First-principles data

crystal & space group & case & theory & remark & result & measured \\
\hline
intermetallic BaLa2Zn3 & P4/mmm & (110)-oriented surface, 10.7 Å thick film & r2SCAN & - & vacuum work function 2.74 eV & - \\
GeTe & R-3m & nanosheet, 4-layer & r²SCAN+SOC & doubtful & vacuum work function 4.03 eV & GeTe (R3m): work function 4.8 eV (2e+20 carriers per cm³, p-type, from Al-Al2O3-GeTe junction, tunnelling) \\
magnesium nickel phosphide MgNi4P2 & P4_2/mnm & neutral P-on-Ni antisite defect (PNi), supercell of 28 atoms & AM05 & - & average DOS within approximately ±0.4 eV of the Fermi level 0.525 states/eV per atom & - \\
zirconium silicide Zr5Si4 & P6_3/mcm & substitutional As on the Si site (AsSi) (13-fold site), substituted fraction x = 1/16 & r²SCAN+SOC & - & average DOS within approximately ±0.4 eV of the Fermi level 0.442 states/eV per atom & - \\